Computed values

r2SCAN+rVV10 gives HfCl4 adsorbed on a full inhibitor layer of 1,2,4-triazole (bound by triazole → C2H3N3*; 3.8 per nm²) on clean Ru(0001) surface (simulation cell cross-section 1.57 nm²) a d(Cl_ads–Ru_surf), shortest of 2.45 Å, a nearest-neighbour distance from the molecule's Hf to inhibitor N of 2.20 Å, an elevation of the precursor's Hf above the highest non-hydrogen atom of the undisturbed layer of 1.0 Å and a total Bader charge of the adsorbed molecule of -0.13 e.